First-principles data

Task: estimate the r2SCAN result for the (332) surface of CoSn2 in I4/mcm.
Answer: surface energy γ 0.82 J m-2

Q: What does r2SCAN+rVV10 give for HgOS in R3?
A: The V/N is 19.5 Å3/atom.